Computed values

1. monoclinic hafnium oxide, Al-Cu pair (Al(Hf)–Cu(i)), charge +3, spin 1/2, about C1 symmetry, nucleus: O with 3 Hf at 2.14 to 2.20 Å, with the most spin: DD-PBE0 on HSE06 geometries isotropic part of the ¹⁷O hyperfine tensor -46.6 MHz, axial component of the ¹⁷O hyperfine tensor, (A∥ − A_iso)/2 -115 MHz, e²qQ/h for ¹⁷O -11.9 MHz, Voronoi atomic spin population ρ 0.726 electrons
2. monoclinic zirconia (#14), Al-Hf pair (Al(Zr)–Hf(Zr)), charge 0, spin 1/2, about C1 symmetry, nucleus: O with 3 Zr at 2.05 to 2.20 Å, 2.76 Å from the atom with the most spin: HSE06 (remark: a lower, rearranged state exists) isotropic part of the ¹⁷O hyperfine tensor -8.38 MHz, axial component of the ¹⁷O hyperfine tensor, (A∥ − A_iso)/2 -6.70 MHz, Voronoi atomic spin population ρ 0.037 electrons, s contribution to the site's PAW-sphere spin magnetisation 0.001 electrons, PAW-sphere p spin population of the atom 0.034 electrons